First-principles data

1. tetragonal Ni₂SbSr₅ [I4/mcm, #140]: DFT-r2SCAN μ0M 0.009 T, DOS spin polarization at EF -3 %
2. orthorhombic AgS₄TlY₂ [Cmcm, #63]: DFT-r2SCAN enthalpy of formation -1.6 eV atom⁻¹